First-principles data

## Mg2Sb2Se3SI2 (space group Cm, No. 8)
vdW-DF results
excess enthalpy over a mechanical mixture of C2/m MgSbSe2I and C2/m MgSbS2I: -0.483 meV per atom